Relaxed structures from a DFT study of Al on Ga's site next to interstitial N in GaN (P63mc)

They can include metastable forms and reference structures, such as a clean host or a free molecule. Learned potentials proposed many of the starting structures, and made any amorphous part.

A periodic cell (AlGa149N151, charge -1), relaxed in HSE06:
301
Lattice="15.9242 0 0 -7.9621 13.7908 0 0 0 15.534" pbc="T T T"
Ga 3.189 1.836 0.001
Ga 12.769 1.78 0.003
Ga 1.598 4.596 0
Ga 4.78 4.595 0.003
Ga 7.977 4.611 0.008
Al -3.158 7.362 0.032
Ga 0.016 7.356 0.011
Ga 3.173 7.356 0.004
Ga 6.313 7.362 0.011
Ga -4.783 10.054 0.003
Ga 1.585 10.115 0.003
Ga 4.758 10.119 0.006
Ga 7.909 10.183 0.012
Ga -6.363 12.864 0
Ga -3.189 12.859 -0.001
Ga -0.008 12.864 0
Ga 3.175 12.867 0
Ga 6.363 12.875 0.005
Ga 9.281 7.544 0.136
N 10.973 6.928 0.184
N 9.549 1.839 1.949
N 11.157 4.55 1.9
N -1.58 4.595 1.947
N 0.004 1.835 1.951
N 3.188 1.838 1.955
N 6.369 1.841 1.952
N 12.744 1.829 1.955
N 1.6 4.596 1.955
N 4.776 4.599 1.957
N 7.958 4.612 1.96
N -3.054 7.388 1.958
N 0.038 7.36 1.964
N 3.181 7.361 1.957
N 6.323 7.366 1.963
N -4.783 10.105 1.961
N -1.583 10.13 1.951
N 1.591 10.121 1.956
N 4.763 10.123 1.96
N 7.924 10.161 1.966
N -6.371 12.872 1.956
N -3.185 12.873 1.953
N -0.001 12.877 1.953
N 3.178 12.875 1.953
N 6.357 12.884 1.958
N 9.38 7.466 2.092
Ga 11.117 6.5 2.249
Ga 1.595 0.919 2.588
Ga 4.778 0.918 2.588
Ga 7.962 0.923 2.588
Ga 11.145 0.926 2.584
Ga 14.332 0.927 2.594
Ga 0.003 3.676 2.582
Ga 3.187 3.675 2.591
Ga 6.372 3.679 2.588
Ga 9.563 3.691 2.575
Ga 12.743 3.685 2.577
Ga -1.557 6.436 2.603
Ga 1.602 6.434 2.597
Ga 4.757 6.437 2.6
Ga 7.899 6.443 2.648
Ga -3.171 9.188 2.59
Ga -0.002 9.195 2.587
Ga 3.177 9.197 2.593
Ga 6.357 9.204 2.598
Ga 9.518 9.262 2.649
Ga -4.775 11.945 2.584
Ga -1.591 11.955 2.588
Ga 1.588 11.956 2.589
Ga 4.77 11.96 2.592
Ga 7.948 11.98 2.602
N 11.138 6.448 4.435
N 1.594 0.921 4.543
N 4.778 0.921 4.543
N 7.961 0.922 4.541
N 11.145 0.922 4.538
N 14.332 0.925 4.546
N 0.006 3.675 4.538
N 3.186 3.677 4.546
N 6.366 3.676 4.543
N 9.55 3.682 4.531
N 12.741 3.681 4.531
N -3.186 9.206 4.546
N 0 9.197 4.543
N 3.181 9.195 4.548
N -4.777 11.96 4.541
N -1.592 11.956 4.543
N 1.59 11.955 4.543
N 4.773 11.957 4.546
N -1.578 6.43 4.555
N 1.596 6.434 4.55
N 4.769 6.437 4.554
N 7.932 6.43 4.586
N 6.363 9.199 4.554
N 9.546 9.231 4.589
N 7.956 11.965 4.555
Ga 11.146 4.641 5.12
Ga -3.212 7.341 5.118
Ga 9.571 7.351 5.123
Ga 0.002 1.841 5.177
Ga 3.186 1.839 5.179
Ga 6.369 1.84 5.177
Ga 9.556 1.848 5.168
Ga 12.735 1.849 5.168
Ga -1.59 4.595 5.168
Ga 1.592 4.596 5.179
Ga 4.777 4.597 5.182
Ga 7.96 4.593 5.183
Ga 0 7.357 5.18
Ga 3.18 7.357 5.187
Ga 6.357 7.361 5.2
Ga -4.772 10.123 5.187
Ga -1.594 10.113 5.176
Ga 1.588 10.116 5.179
Ga 4.771 10.118 5.182
Ga 7.95 10.126 5.2
Ga -6.368 12.874 5.181
Ga -3.185 12.873 5.177
Ga -0.002 12.875 5.177
Ga 3.181 12.877 5.176
Ga 6.364 12.88 5.184
N 0.003 1.839 7.131
N 3.186 1.839 7.133
N 6.368 1.839 7.132
N 9.553 1.838 7.121
N 12.738 1.837 7.121
N -1.587 4.592 7.12
N 1.594 4.596 7.134
N 4.777 4.597 7.136
N 7.959 4.595 7.135
N 11.147 4.601 7.099
N -3.187 7.354 7.1
N 0.005 7.358 7.131
N 3.184 7.356 7.14
N 6.363 7.359 7.149
N 9.555 7.357 7.106
N -4.777 10.119 7.138
N -1.589 10.116 7.129
N 1.591 10.115 7.133
N 4.772 10.116 7.135
N 7.954 10.118 7.149
N -6.369 12.873 7.135
N -3.186 12.872 7.132
N -0.001 12.873 7.131
N 3.182 12.872 7.129
N 6.367 12.873 7.135
Ga 9.559 3.68 7.745
Ga 12.738 3.681 7.74
Ga -1.597 6.436 7.74
Ga 11.145 6.438 7.741
Ga -3.184 9.188 7.748
Ga 1.593 0.919 7.769
Ga 4.778 0.919 7.769
Ga 7.963 0.921 7.763
Ga 11.146 0.921 7.758
Ga 14.331 0.923 7.762
Ga -0.001 3.678 7.767
Ga 3.185 3.677 7.77
Ga 6.371 3.678 7.77
Ga 1.59 6.435 7.77
Ga 4.775 6.435 7.776
Ga 7.97 6.44 7.756
Ga -0.002 9.194 7.767
Ga 3.182 9.195 7.771
Ga 6.364 9.197 7.777
Ga 9.555 9.187 7.757
Ga -4.777 11.952 7.773
Ga -1.594 11.951 7.766
Ga 1.59 11.953 7.766
Ga 4.774 11.954 7.768
Ga 7.962 11.956 7.772
N 1.595 0.918 9.722
N 4.778 0.918 9.722
N 7.96 0.917 9.716
N 11.146 0.916 9.71
N 14.337 0.915 9.713
N 0.003 3.676 9.72
N 3.187 3.676 9.723
N 6.371 3.677 9.723
N 9.55 3.67 9.698
N 12.752 3.668 9.692
N -1.584 6.431 9.693
N 1.593 6.434 9.722
N 4.777 6.434 9.727
N 7.966 6.438 9.717
N 11.15 6.43 9.702
N -3.184 9.198 9.7
N -0.001 9.191 9.719
N 3.183 9.193 9.723
N 6.365 9.194 9.726
N 9.554 9.188 9.718
N -4.777 11.95 9.725
N -1.594 11.951 9.719
N 1.591 11.95 9.719
N 4.775 11.95 9.72
N 7.964 11.952 9.723
Ga 9.555 1.836 10.347
Ga 12.742 1.834 10.341
Ga -1.592 4.601 10.349
Ga 7.968 4.598 10.349
Ga 11.154 4.577 10.315
Ga -3.172 7.356 10.322
Ga 0.001 1.838 10.356
Ga 3.186 1.837 10.359
Ga 6.371 1.838 10.357
Ga 1.593 4.595 10.358
Ga 4.779 4.595 10.36
Ga -0.005 7.35 10.357
Ga 3.183 7.354 10.359
Ga 6.373 7.354 10.358
Ga 9.563 7.351 10.357
Ga -4.776 10.106 10.355
Ga -1.595 10.109 10.353
Ga 1.588 10.111 10.357
Ga 4.774 10.113 10.361
Ga 7.962 10.111 10.353
Ga -6.368 12.869 10.361
Ga -3.186 12.868 10.36
Ga -0.002 12.869 10.354
Ga 3.183 12.87 10.354
Ga 6.369 12.869 10.353
N 11.161 4.54 12.245
N 0.003 1.836 12.308
N 3.187 1.837 12.311
N 6.37 1.838 12.31
N 9.553 1.827 12.299
N 12.746 1.814 12.288
N -1.588 4.601 12.304
N 1.597 4.595 12.309
N 4.781 4.595 12.312
N 7.967 4.6 12.306
N 9.572 7.346 12.325
N -3.161 7.362 12.252
N -0.001 7.35 12.308
N 3.184 7.355 12.309
N 6.371 7.356 12.31
N -4.778 10.104 12.309
N -1.592 10.111 12.303
N 1.59 10.111 12.308
N 4.772 10.112 12.312
N 7.954 10.112 12.301
N -6.367 12.867 12.313
N -3.187 12.868 12.312
N -0.003 12.867 12.306
N 3.181 12.865 12.306
N 6.368 12.863 12.302
Ga 1.595 0.916 12.948
Ga 4.779 0.915 12.948
Ga 7.962 0.914 12.942
Ga 11.149 0.915 12.938
Ga 14.337 0.909 12.94
Ga 0.001 3.679 12.947
Ga 3.188 3.676 12.948
Ga 6.377 3.679 12.949
Ga 9.563 3.671 12.927
Ga 12.757 3.651 12.928
Ga 1.589 6.435 12.947
Ga 4.776 6.435 12.944
Ga 11.188 6.387 12.859
Ga -3.183 9.177 12.944
Ga -0.003 9.188 12.947
Ga 3.18 9.192 12.948
Ga 6.366 9.195 12.949
Ga -1.595 11.944 12.945
Ga 1.589 11.948 12.944
Ga 4.775 11.951 12.945
Ga 7.96 11.951 12.942
Ga -1.603 6.442 12.973
Ga 7.968 6.439 12.952
Ga 9.546 9.196 12.953
Ga -4.776 11.939 12.956
N 11.558 6.077 14.679
N 1.602 0.916 14.9
N 4.78 0.914 14.9
N 7.954 0.908 14.894
N 11.146 0.908 14.893
N 14.356 0.893 14.889
N 9.54 3.65 14.879
N 12.827 3.557 14.868
N 0.013 3.677 14.897
N 3.192 3.673 14.9
N 6.377 3.681 14.902
N 1.602 6.432 14.897
N 4.752 6.431 14.895
N 7.899 6.447 14.9
N -1.565 6.469 14.926
N -3.167 9.157 14.891
N 0.007 9.196 14.898
N 3.176 9.194 14.9
N 6.346 9.204 14.905
N 9.468 9.302 14.887
N -4.775 11.93 14.907
N -1.595 11.946 14.896
N 1.587 11.951 14.896
N 4.77 11.954 14.899
N 7.946 11.991 14.891
Ga 0.005 1.838 15.53
Ga 6.371 1.839 15.532
Ga 9.545 1.821 15.53
Ga 11.212 4.423 15.489
Ga -1.592 4.61 15.521
Ga -1.599 10.101 15.529

A periodic cell (AlGa149N151, charge +1, net moment 2 μB), relaxed in DD-r2SCAN (18.4% exact exchange):
301
Lattice="15.8551 0 0 -7.9275 13.7309 0 0 0 15.4707" pbc="T T T"
Ga 11.094 4.579 0
Ga 0.001 7.32 -0.001
Ga 3.173 12.816 -0.001
N 0.417 1.59 1.518
N 3.25 1.829 1.921
N 6.362 1.838 1.933
N 9.483 1.842 1.937
N 12.592 1.843 1.945
N -1.642 4.65 1.945
N 4.744 4.577 1.943
N 7.917 4.584 1.941
N 11.08 4.587 1.946
N -3.196 7.343 1.937
N -0.003 7.326 1.948
N 3.174 7.326 1.939
N 6.337 7.326 1.942
N 9.501 7.328 1.941
N -4.753 10.048 1.933
N -1.583 10.066 1.941
N 1.587 10.068 1.943
N 4.755 10.064 1.939
N 7.921 10.079 1.943
N -6.301 12.748 1.921
N -3.159 12.808 1.937
N 0.004 12.815 1.941
N 3.167 12.816 1.948
N 1.569 4.578 1.953
N 6.333 12.829 1.953
N -0.455 2.093 2.27
Ga 1.838 0.769 2.601
Ga 4.819 0.907 2.573
Ga 7.924 0.913 2.578
Ga 11.025 0.914 2.584
Ga 3.17 3.657 2.582
Ga 6.338 3.666 2.574
Ga 9.496 3.669 2.578
Ga 12.653 3.679 2.59
Ga 1.598 6.436 2.58
Ga 4.757 6.409 2.577
Ga 7.92 6.412 2.577
Ga 11.083 6.418 2.578
Ga -1.622 6.472 2.584
Ga -3.171 9.158 2.578
Ga 0.003 9.16 2.579
Ga 3.17 9.154 2.577
Ga 6.341 9.153 2.577
Ga 9.507 9.155 2.574
Ga -4.718 11.85 2.573
Ga -1.573 11.893 2.574
Ga 1.582 11.894 2.579
Ga 4.738 11.874 2.58
Ga 7.931 11.903 2.582
Ga 13.988 0.82 2.711
Ga -0.058 3.953 2.711
N 1.577 0.92 4.489
N 4.753 0.916 4.517
N 7.92 0.914 4.521
N 11.081 0.917 4.529
N 3.161 3.664 4.524
N 6.336 3.662 4.518
N 9.505 3.663 4.523
N 12.676 3.666 4.534
N -1.596 6.422 4.529
N 1.584 6.414 4.524
N 4.752 6.409 4.521
N 7.922 6.411 4.521
N 11.093 6.414 4.523
N -3.174 9.161 4.521
N -0.002 9.156 4.523
N 3.168 9.155 4.521
N 6.338 9.156 4.521
N 9.509 9.158 4.518
N -4.759 11.903 4.517
N -1.586 11.9 4.518
N 1.582 11.9 4.523
N 4.75 11.898 4.524
N 7.921 11.907 4.524
N 14.218 0.899 4.595
N -0.012 3.714 4.595
Ga -0.02 1.842 5.136
Ga 3.175 1.838 5.162
Ga 6.34 1.834 5.158
Ga 9.496 1.835 5.165
Ga 12.64 1.848 5.205
Ga -1.623 4.607 5.205
Ga 1.602 4.6 5.195
Ga 4.757 4.581 5.155
Ga 7.92 4.581 5.156
Ga 11.082 4.586 5.161
Ga -3.184 7.335 5.165
Ga -0.004 7.331 5.163
Ga 3.172 7.329 5.161
Ga 6.339 7.325 5.157
Ga 9.506 7.327 5.156
Ga -4.761 10.069 5.158
Ga -1.587 10.071 5.158
Ga 1.583 10.07 5.159
Ga 4.751 10.065 5.161
Ga 7.924 10.067 5.155
Ga -6.347 12.808 5.162
Ga -3.168 12.814 5.153
Ga -0.002 12.815 5.158
Ga 3.162 12.815 5.163
Ga 6.331 12.789 5.195
N -0.004 1.833 7.084
N 3.167 1.831 7.097
N 6.34 1.833 7.098
N 9.507 1.833 7.106
N 12.671 1.838 7.131
N -1.599 4.584 7.131
N 1.588 4.583 7.123
N 4.755 4.579 7.097
N 7.923 4.579 7.1
N 11.091 4.581 7.104
N -3.176 7.326 7.106
N -0.002 7.324 7.105
N 3.169 7.325 7.103
N 6.339 7.325 7.1
N 9.509 7.325 7.1
N -4.76 10.07 7.098
N -1.587 10.069 7.1
N 1.585 10.07 7.102
N 4.754 10.07 7.103
N 7.925 10.069 7.097
N -6.345 12.819 7.097
N -3.171 12.815 7.094
N -0.001 12.816 7.1
N 3.169 12.817 7.105
N 6.338 12.81 7.123
Ga 1.58 0.918 7.732
Ga 4.758 0.913 7.727
Ga 7.923 0.915 7.736
Ga 11.085 0.913 7.749
Ga 14.266 0.918 7.737
Ga -0.004 3.663 7.737
Ga 3.176 3.665 7.738
Ga 6.34 3.664 7.734
Ga 9.506 3.665 7.739
Ga -1.59 6.42 7.749
Ga 1.585 6.417 7.746
Ga 4.755 6.409 7.736
Ga 7.924 6.41 7.735
Ga 11.092 6.412 7.739
Ga -3.173 9.157 7.736
Ga -0.001 9.157 7.737
Ga 3.169 9.155 7.739
Ga 6.34 9.154 7.736
Ga 9.51 9.154 7.734
Ga -4.754 11.899 7.727
Ga -1.585 11.899 7.733
Ga 1.582 11.899 7.737
Ga 4.748 11.896 7.746
Ga 7.927 11.894 7.738
Ga 12.669 3.67 7.757
N 1.586 0.915 9.677
N 4.763 0.912 9.667
N 7.929 0.914 9.678
N 11.095 0.913 9.688
N 14.27 0.917 9.683
N -0.001 3.66 9.683
N 3.175 3.665 9.675
N 6.342 3.662 9.677
N 9.512 3.662 9.682
N 12.679 3.664 9.693
N -1.585 6.411 9.688
N 1.585 6.411 9.686
N 4.756 6.408 9.68
N 7.926 6.408 9.679
N 11.097 6.408 9.682
N -3.17 9.153 9.678
N 0.001 9.154 9.68
N 3.171 9.154 9.682
N 6.341 9.154 9.68
N 9.512 9.153 9.677
N -4.751 11.896 9.667
N -1.582 11.898 9.675
N 1.586 11.899 9.68
N 4.753 11.898 9.686
N 7.926 11.895 9.675
Ga 0.001 1.83 10.311
Ga 3.184 1.834 10.29
Ga 6.346 1.831 10.307
Ga 9.51 1.832 10.316
Ga 12.679 1.831 10.311
Ga -1.589 4.58 10.311
Ga 1.589 4.579 10.306
Ga 4.76 4.579 10.313
Ga 7.926 4.578 10.313
Ga 11.093 4.58 10.32
Ga -3.174 7.324 10.316
Ga 0.001 7.326 10.319
Ga 3.173 7.324 10.317
Ga 6.342 7.323 10.313
Ga 9.511 7.323 10.313
Ga -4.755 10.066 10.307
Ga -1.584 10.069 10.311
Ga 1.586 10.069 10.314
Ga 4.756 10.067 10.317
Ga 7.927 10.065 10.313
Ga -6.338 12.802 10.29
Ga -3.167 12.813 10.303
Ga 0.001 12.814 10.311
Ga 3.169 12.813 10.319
Ga 6.342 12.811 10.306
N 3.199 1.837 12.228
N -6.333 12.788 12.228
N -3.164 12.811 12.247
N 0.011 1.824 12.27
N 6.352 1.832 12.251
N 9.516 1.832 12.259
N 12.682 1.832 12.257
N -1.588 4.578 12.257
N 1.592 4.578 12.253
N 4.759 4.578 12.257
N 7.928 4.578 12.257
N 11.099 4.577 12.264
N -3.171 7.319 12.259
N 0.003 7.321 12.262
N 3.172 7.322 12.262
N 6.342 7.323 12.257
N 9.513 7.322 12.257
N -4.753 10.06 12.251
N -1.582 10.066 12.255
N 1.588 10.068 12.259
N 4.758 10.068 12.262
N 7.928 10.066 12.257
N 0.005 12.813 12.255
N 3.174 12.814 12.262
N 6.344 12.809 12.253
Ga 1.637 0.886 12.807
Ga 4.774 0.91 12.876
Ga 7.933 0.913 12.886
Ga 11.096 0.913 12.891
Ga 14.255 0.903 12.861
Ga 0.003 3.68 12.861
Ga 3.177 3.66 12.882
Ga 6.345 3.661 12.888
Ga 9.511 3.662 12.892
Ga 12.682 3.663 12.893
Ga -1.585 6.41 12.891
Ga 1.589 6.408 12.893
Ga 4.759 6.407 12.891
Ga 7.927 6.408 12.89
Ga 11.097 6.408 12.892
Ga -3.166 9.15 12.886
Ga 0.003 9.153 12.891
Ga 3.172 9.153 12.891
Ga 6.343 9.151 12.891
Ga 9.515 9.151 12.888
Ga -4.743 11.887 12.876
Ga -1.579 11.896 12.885
Ga 1.588 11.898 12.891
Ga 4.757 11.897 12.893
Ga 7.931 11.895 12.882
N 1.636 0.886 14.732
N 4.777 0.907 14.821
N 7.937 0.911 14.83
N 11.109 0.916 14.837
N 14.307 0.934 14.826
N 0.002 3.619 14.826
N 3.168 3.655 14.834
N 6.341 3.661 14.833
N 9.513 3.663 14.837
N 12.686 3.66 14.843
N -1.581 6.398 14.837
N 1.583 6.393 14.842
N 4.756 6.405 14.836
N 7.926 6.408 14.834
N 11.097 6.407 14.837
N -3.163 9.148 14.83
N 0.005 9.149 14.837
N 3.173 9.152 14.836
N 6.344 9.155 14.836
N 9.513 9.155 14.833
N -4.739 11.887 14.821
N -1.575 11.894 14.831
N 1.592 11.898 14.837
N 4.768 11.909 14.842
N 7.931 11.905 14.834
Al 0.073 1.788 15.132
Ga 3.193 1.819 15.434
Ga -6.321 12.802 15.434
Ga 6.355 1.83 15.459
Ga 9.515 1.832 15.463
Ga 12.693 1.832 15.465
Ga -1.582 4.569 15.465
Ga 1.578 4.56 15.466
Ga 4.757 4.575 15.467
Ga 7.926 4.579 15.467
Ga -3.172 7.32 15.463
Ga 3.172 7.32 15.464
Ga 6.342 7.323 15.468
Ga 9.51 7.323 15.467
Ga -4.75 10.058 15.459
Ga -1.581 10.065 15.465
Ga 1.588 10.067 15.468
Ga 4.76 10.07 15.464
Ga 7.929 10.07 15.467
Ga -3.158 12.808 15.458
Ga 0.006 12.813 15.465
Ga 6.353 12.83 15.466

A periodic cell (AlGa149N151, net moment 1 μB), relaxed in DD-r2SCAN (18.4% exact exchange):
301
Lattice="15.8551 0 0 -7.9275 13.7309 0 0 0 15.4707" pbc="T T T"
Ga 12.711 1.833 0.011
Ga 11.094 4.579 -0.001
Ga 7.927 10.075 -0.001
Ga 3.176 12.823 -0.001
N 0.651 1.757 1.6
N -0.624 2.142 1.844
N 3.294 1.812 1.939
N 6.375 1.837 1.936
N 9.481 1.841 1.938
N 1.556 4.58 1.949
N 4.739 4.576 1.944
N 7.911 4.586 1.942
N 11.067 4.595 1.943
N -1.675 4.691 1.94
N -0.005 7.333 1.944
N 3.168 7.326 1.941
N 6.333 7.327 1.943
N 9.496 7.332 1.942
N -3.202 7.355 1.938
N -4.755 10.052 1.936
N -1.582 10.066 1.942
N 1.588 10.069 1.942
N 4.755 10.073 1.942
N 7.92 10.082 1.945
N -6.296 12.753 1.933
N -3.15 12.802 1.942
N 0.007 12.813 1.943
N 3.166 12.815 1.947
N 12.558 1.846 1.951
N 6.34 12.843 1.953
Ga 1.828 0.787 2.645
Ga 4.834 0.901 2.579
Ga 7.929 0.913 2.579
Ga 11.029 0.914 2.586
Ga 3.156 3.639 2.568
Ga 6.332 3.663 2.572
Ga 9.493 3.668 2.575
Ga 12.647 3.679 2.572
Ga -0.103 3.849 2.61
Ga 1.585 6.421 2.575
Ga 4.75 6.406 2.574
Ga 7.917 6.413 2.576
Ga 11.082 6.421 2.575
Ga -1.623 6.48 2.584
Ga -3.174 9.164 2.578
Ga 0.005 9.159 2.577
Ga 3.172 9.155 2.576
Ga 6.34 9.157 2.576
Ga 9.505 9.16 2.574
Ga -4.721 11.858 2.575
Ga -1.57 11.891 2.576
Ga 1.587 11.895 2.578
Ga 4.752 11.897 2.576
Ga 7.934 11.915 2.578
Ga 14.071 0.899 2.656
N 1.599 0.902 4.541
N 4.767 0.909 4.527
N 7.925 0.912 4.525
N 11.081 0.913 4.533
N -0.014 3.675 4.523
N 3.163 3.655 4.517
N 6.336 3.66 4.519
N 9.504 3.663 4.523
N 12.673 3.665 4.523
N -1.594 6.421 4.53
N 1.581 6.409 4.521
N 4.751 6.407 4.52
N 7.921 6.41 4.522
N 11.092 6.413 4.522
N -3.171 9.158 4.524
N 0.001 9.155 4.523
N 3.169 9.153 4.521
N 6.338 9.154 4.521
N 9.51 9.157 4.52
N -4.751 11.896 4.523
N -1.58 11.896 4.522
N 1.585 11.898 4.524
N 4.752 11.898 4.523
N 7.926 11.903 4.525
N 14.239 0.903 4.567
Ga -0.01 1.83 5.129
Ga 4.751 4.576 5.149
Ga 3.188 1.834 5.168
Ga 6.346 1.832 5.161
Ga 9.502 1.834 5.165
Ga 12.655 1.841 5.178
Ga -1.608 4.589 5.166
Ga 1.586 4.58 5.155
Ga 7.919 4.579 5.155
Ga 11.086 4.583 5.155
Ga -3.181 7.33 5.163
Ga -0.002 7.327 5.159
Ga 3.168 7.323 5.155
Ga 6.336 7.323 5.155
Ga 9.506 7.326 5.155
Ga -4.758 10.066 5.159
Ga -1.584 10.068 5.158
Ga 1.585 10.069 5.158
Ga 4.753 10.067 5.157
Ga 7.924 10.067 5.153
Ga -6.34 12.796 5.173
Ga -3.164 12.81 5.158
Ga 0.002 12.814 5.159
Ga 3.167 12.814 5.161
Ga 6.336 12.8 5.174
N -0.001 1.831 7.08
N 3.175 1.83 7.104
N 6.344 1.832 7.103
N 9.509 1.833 7.107
N 12.675 1.835 7.113
N -1.593 4.58 7.104
N 1.583 4.577 7.096
N 4.754 4.577 7.095
N 7.923 4.578 7.1
N 11.092 4.58 7.1
N -3.176 7.324 7.105
N -0.002 7.324 7.102
N 3.169 7.323 7.099
N 6.338 7.323 7.1
N 9.508 7.324 7.1
N -4.758 10.066 7.101
N -1.586 10.068 7.102
N 1.585 10.069 7.102
N 4.754 10.069 7.101
N 7.925 10.067 7.098
N -6.342 12.809 7.108
N -3.169 12.812 7.1
N 0.001 12.815 7.103
N 3.17 12.815 7.105
N 6.34 12.81 7.111
Ga 1.583 0.916 7.725
Ga 4.761 0.912 7.734
Ga 7.927 0.915 7.739
Ga 11.092 0.914 7.742
Ga 14.268 0.916 7.726
Ga -0.003 3.661 7.725
Ga 3.171 3.664 7.731
Ga 6.339 3.663 7.735
Ga 9.508 3.664 7.738
Ga 12.676 3.666 7.74
Ga -1.588 6.412 7.736
Ga 1.584 6.408 7.733
Ga 4.754 6.407 7.733
Ga 7.923 6.409 7.734
Ga 11.093 6.409 7.737
Ga -3.172 9.154 7.737
Ga 0 9.154 7.737
Ga 3.17 9.153 7.736
Ga 6.339 9.153 7.735
Ga 9.51 9.153 7.735
Ga -4.752 11.896 7.735
Ga -1.583 11.898 7.736
Ga 1.585 11.899 7.738
Ga 4.752 11.897 7.741
Ga 7.925 11.894 7.737
N 1.587 0.914 9.668
N 4.762 0.912 9.673
N 7.929 0.915 9.681
N 11.098 0.915 9.684
N 14.269 0.915 9.67
N -0.001 3.664 9.668
N 3.172 3.664 9.67
N 6.34 3.662 9.678
N 9.511 3.663 9.681
N 12.68 3.663 9.68
N -1.586 6.41 9.678
N 1.585 6.409 9.676
N 4.755 6.407 9.678
N 7.925 6.408 9.679
N 11.096 6.408 9.68
N -3.17 9.153 9.68
N 0.001 9.154 9.68
N 3.172 9.154 9.681
N 6.34 9.153 9.679
N 9.512 9.153 9.679
N -4.751 11.896 9.673
N -1.582 11.898 9.678
N 1.587 11.899 9.681
N 4.755 11.899 9.682
N 7.925 11.895 9.675
Ga 0 1.832 10.299
Ga 3.177 1.832 10.296
Ga 6.344 1.831 10.312
Ga 9.513 1.832 10.316
Ga 12.685 1.831 10.311
Ga -1.588 4.579 10.307
Ga 1.587 4.578 10.304
Ga 4.755 4.577 10.313
Ga 7.925 4.578 10.314
Ga 11.096 4.578 10.317
Ga -3.173 7.323 10.313
Ga 0 7.323 10.313
Ga 3.17 7.323 10.314
Ga 6.34 7.323 10.313
Ga 9.511 7.323 10.314
Ga -4.757 10.067 10.312
Ga -1.584 10.069 10.313
Ga 1.586 10.069 10.315
Ga 4.756 10.069 10.316
Ga 7.926 10.067 10.315
Ga -6.341 12.808 10.295
Ga -3.168 12.814 10.31
Ga 0.002 12.815 10.314
Ga 3.171 12.815 10.317
Ga 6.343 12.816 10.308
N 0.005 1.834 12.237
N 3.186 1.834 12.232
N -1.59 4.581 12.248
N 1.591 4.58 12.246
N -6.338 12.797 12.23
N 6.347 1.831 12.255
N 9.517 1.832 12.259
N 12.688 1.832 12.254
N 4.755 4.576 12.258
N 7.926 4.577 12.258
N 11.098 4.577 12.26
N -3.173 7.323 12.256
N 0.001 7.323 12.256
N 3.171 7.324 12.258
N 6.34 7.323 12.258
N 9.511 7.323 12.257
N -4.756 10.065 12.255
N -1.583 10.068 12.256
N 1.587 10.07 12.258
N 4.758 10.072 12.261
N 7.926 10.068 12.258
N -3.167 12.813 12.252
N 0.004 12.814 12.257
N 3.175 12.816 12.26
N 6.345 12.815 12.251
Ga 1.604 0.9 12.835
Ga 4.761 0.914 12.885
Ga 7.931 0.915 12.889
Ga 11.104 0.917 12.894
Ga 14.275 0.915 12.88
Ga 0.001 3.673 12.866
Ga 3.169 3.656 12.889
Ga 6.34 3.661 12.891
Ga 9.512 3.662 12.892
Ga 12.685 3.661 12.894
Ga -1.586 6.41 12.889
Ga 1.586 6.407 12.892
Ga 4.755 6.406 12.892
Ga 7.925 6.408 12.891
Ga 11.097 6.408 12.891
Ga -3.169 9.154 12.888
Ga 0.002 9.153 12.89
Ga 3.172 9.155 12.892
Ga 6.342 9.154 12.893
Ga 9.513 9.154 12.89
Ga -4.753 11.897 12.883
Ga -1.582 11.899 12.889
Ga 1.589 11.901 12.892
Ga 4.761 11.904 12.894
Ga 7.931 11.901 12.887
N 1.586 0.903 14.743
N 4.761 0.911 14.827
N 7.933 0.914 14.831
N 11.112 0.92 14.836
N 14.319 0.938 14.823
N -0.004 3.661 14.804
N 3.163 3.652 14.838
N 6.338 3.661 14.835
N 9.509 3.664 14.836
N 12.682 3.662 14.84
N -1.588 6.412 14.831
N 1.584 6.404 14.838
N 4.753 6.405 14.836
N 7.923 6.409 14.835
N 11.095 6.41 14.835
N -3.169 9.156 14.83
N 0.004 9.154 14.835
N 3.175 9.156 14.836
N 6.342 9.155 14.837
N 9.511 9.156 14.835
N -4.749 11.898 14.827
N -1.578 11.898 14.833
N 1.593 11.902 14.837
N 4.769 11.913 14.842
N 7.931 11.903 14.836
Al 0.036 1.868 15.332
Ga -6.334 12.83 15.446
Ga 3.154 1.81 15.459
Ga 6.344 1.828 15.462
Ga 9.518 1.832 15.465
Ga -1.587 4.575 15.468
Ga 1.573 4.564 15.465
Ga 4.748 4.57 15.469
Ga 7.922 4.578 15.468
Ga -3.174 7.326 15.464
Ga -0.003 7.322 15.467
Ga 3.169 7.323 15.466
Ga 6.338 7.324 15.469
Ga 9.508 7.325 15.468
Ga -4.755 10.069 15.462
Ga -1.583 10.068 15.466
Ga 1.588 10.071 15.467
Ga 4.76 10.077 15.467
Ga -3.165 12.814 15.463
Ga 0.005 12.816 15.467
Ga 6.358 12.843 15.466
